Computed values

compound  space group  system  theory  zero phonon line (electron capture at charge 0) [eV]  relaxation energy (electron capture at charge 0) [eV]  mean phonon energy (electron capture at charge 0) [meV]  lower bound on the Huang Rhys factor (electron capture at charge 0)  classical barrier to nonradiative capture (electron capture at charge 0) [eV]  emission peak if radiative (electron capture at charge 0) [eV]
cubic Zn4P6N12S  I-43m  arsenic at the sulfur position (As_S)  r2SCAN with HSE06 band edges  4.10  0.72  51  14.0  4.00  3.38